First-principles data

| compound | system | theory | remark | C-H bond distance [Å] | r(C-C) [Å] | height z (z = 0 at the top heavy atom of the adsorbate-free surface) [Å] |
|---|---|---|---|---|---|---|
| a-SiO$_{2}$ (4.1 OH/nm²) | C atom (in a molecule with no bond to the surface; bonded to 3 H and C; one of 3 alike) of intact adsorbed dicobalt hexacarbonyl tert-butylacetylene, θ = 0.69 nm⁻² | r2SCAN+rVV10 | one small patch, and a learned potential made the glass; the surface is metastable, as it has a lower form | 1.09 | 1.54 | -1.1 |